DFT results

Fe3Co2Ga (C2/m, no. 12) was studied in v2-sregTM, where its magnetization M equals 1.84 μB/atom.